Calculated properties

HSE06 run on an O vacancy with added 2 F near the interface of amorphous HfO2 on amorphous In3GaZn2O8, 0.0 Å into the amorphous HfO2 from interface 2 (remark: one site in one model; shallow levels aren't counted) finished: stable charge state at the VBM of amorphous In3GaZn2O8 = 2 e, q(EF = E_CBM), a-In3GaZn2O8 = 0.00 e
TASK run on near-interfacial V_O in an amorphous Al2O3/In3GaZn2O8 bilayer, both layers amorphous, in the amorphous In3GaZn2O8, 1.3 Å away from interface 1 (remark: one site in one model; shallow levels aren't counted; a nearby site is lower; a lower state of another sort isn't counted; a lower structure may be missing) finished: stable charge state at the VBM of amorphous In3GaZn2O8 = 2 e, q(EF = E_CBM), a-In3GaZn2O8 = 0.00 e